* C40 TaSi2 (P6422): r2SCAN ΔHf -0.46 eV atom⁻¹ [lab value: formation enthalpy = -27.7 kcal/mol, or -0.4 eV/atom (C40, 298 K)]
* C4 Cr1 Ta4 (I4/m): r2SCAN max. atomic moment 2.49 μB, magnetization 0.00 T, Fermi-level spin polarization magnitude 0.00 %, lowest energy among non-FM spin configurations, referenced to FM -53.7 meV per magnetic atom
* Ag1 Cu1 N4 Pa2 (P-6m2): HSE06 calculated Eg^dir 2.82 eV, density 8.72 g/cc
* Ag1 Sc1 Te2 (R3m): HSE06 magnetization M 0.00 Bohr magnetons per atom
* α-aluminum(III) oxide (R-3c), temperature: 600: r2SCAN c-axis κ_lat at 600 K from first-principles Boltzmann transport (r²SCAN) 16.61 W/(m·K)
* Cu1 Pt2 (P6_3/mmc): r2SCAN density 17.67 g/cc, ΔE vs. competing phases 39 meV/atom, atomisation energy per atom 5.20 eV atom⁻¹, electronic DOS g(EF) 0.83 per eV per atom
* Be2 Ge1 P4 Sn1 (I-4): HSE06 calculated bandgap 1.62 eV
* Au5 Cs2 In8 (R-3m): r2SCAN ΔHf -0.30 eV atom⁻¹